Calculated properties

crystal & symmetry & case & theory & result \\
\hline
tetragonal Pb3 Se4 Sn1 & P4/mmm, No. 123 & - & SevenNet-0 (machine-learned potential) & polycrystalline shear modulus in the Voigt-Reuss-Hill approximation 18.46 GPa; Young's modulus E in the Hill approximation 48.25 GPa; second-order elastic constant C$_{11}$ 65.62 GPa; second-order elastic constant C$_{12}$ 45.90 GPa; second-order elastic constant C$_{13}$ 13.19 GPa; second-order elastic constant C$_{33}$ 98.71 GPa \\
PbCdTe2 & P3m1 & at 1.5 GPa & HSE06 hybrid DFT & calculated lowest direct bandgap 1.781 eV \\